Calculated properties

Formula & Symmetry & Case & Method & Remark & Oxygen-17 hyperfine interaction tensor eigenvalue closest to zero [MHz] & Oxygen-17 hyperfine interaction tensor eigenvalue with the middle absolute value [MHz] & ¹⁷O HFC principal value A$_{ii}$ (greatest in magnitude) [MHz] & Core contribution to the ¹⁷O Fermi contact term [MHz] \\
\hline
monoclinic HfO2 & P21/c & Mg on Hf's site next to interstitial Cu, charge +2, spin 1/2, about C1 symmetry, nucleus: O with 1 Cu at 1.81 Å, 2 Hf at 2.17 to 2.27 Å and 1 Mg at 2.23 Å, 2.71 Å from the atom with the most spin & HSE & - & -6.46 & -7.31 & -31.5 & 6.97 \\
monoclinic zirconium(IV) oxide & - & S incorporated on the O sublattice, charge +1, spin 1/2, on the O site with 3 Zr at a mean 2.09 Å, about C1 symmetry, nucleus: O with 3 Zr at 2.07 to 2.17 Å, 3.03 Å from the atom with the most spin & HSE & this charge is never the stable one & -2.18 & -2.25 & -14.0 & 3.08 \\
corundum (aluminum(III) oxide) & - & Ga incorporated on the Al sublattice complexed with Hf incorporated on the Al sublattice, charge 0, spin 1/2, about C3 symmetry, nucleus: O with 3 Al at 1.85 to 2.00 Å and 1 Ga at 1.87 Å, 1.87 Å from the atom with the most spin, mean of 3 alike & HSE & this charge is never the stable one & -30.3 & -30.5 & -44.1 & 2.97 \\
cubic diindium trioxide & - & Tc incorporated on the In sublattice, charge +1, spin 3/2, on the In site with 6 O at a mean 2.18 Å, about S6 symmetry, nucleus: O with 1 Tc at 2.04 Å and 3 In at 2.19 to 2.27 Å, 2.04 Å from the atom with the most spin, mean of 6 alike & HSE & - & -1.62 & -2.74 & 3.97 & 1.26 \\
quartz (silicon(IV) oxide) & P3$_2$21, #154 & C incorporated on the O sublattice complexed with the Cu interstitial, charge +2, spin 1/2, about C1 symmetry, nucleus: O with 2 Si at 1.58 to 1.64 Å, 2.81 Å from the atom with the most spin & HSE & may be spin-contaminated & -2.01 & -3.18 & -22.4 & 5.53 \\
β-Ga2O3 & C2/m & Ca on Ga's site next to Fe on Ga's site, charge +1, spin 3/2, on the Ga site with 6 O at a mean 2.00 Å and the Ga site with 6 O at a mean 2.00 Å, about C1 symmetry, nucleus: O with 1 Fe at 1.74 Å, 1 Ga at 1.92 Å and 1 Ca at 2.28 Å, 1.74 Å from the atom with the most spin & HSE & the ground state is unsure & 8.65 & -17.0 & -26.9 & 9.43 \\
ordered Hf$_{0.5}$Zr$_{0.5}$O$_2$ & Pc, #7 & Rh incorporated on the Hf sublattice, polar orthorhombic phase, Hf and Zr in alternate (001) planes, charge +1, spin 1, about C1 symmetry, nucleus: O with 1 Rh at 1.95 Å, 1 Hf at 2.07 Å and 1 Zr at 2.22 Å, 1.95 Å from the atom with the most spin & HSE & - & 0.09 & 2.43 & -15.9 & 3.07 \\
hexagonal lanthanum sesquioxide & - & Zn incorporated on the La sublattice, charge +2, spin 3/2, about C3v symmetry, nucleus: O with 1 Zn at 2.00 Å and 3 La at 2.43 to 2.61 Å, 3.13 Å from the atom with the most spin, mean of 3 alike & HSE & a lower, rearranged state exists; the ground state is unsure & 1.19 & -1.71 & -6.33 & 2.88 \\
hafnon (hafnium(IV) silicate) & - & P incorporated on the Si sublattice complexed with an O monovacancy, charge 0, spin 1/2, about Cs symmetry, nucleus: O with 1 P at 1.61 Å and 2 Hf at 2.25 to 2.31 Å, 2.25 Å from the atom with the most spin & HSE & this charge is never the stable one & 6.96 & 7.74 & 8.85 & -1.51 \\
MgO & Fm-3m & F on O's site next to a vacancy of Mg, charge 0, spin 1/2, about C4v symmetry, nucleus: O with 5 Mg at 2.01 to 2.06 Å, 3.06 Å from the atom with the most spin, mean of 4 alike & HSE & HSE06, which gave the structure, may spread the hole too far & 1.96 & 1.96 & -11.9 & 3.69 \\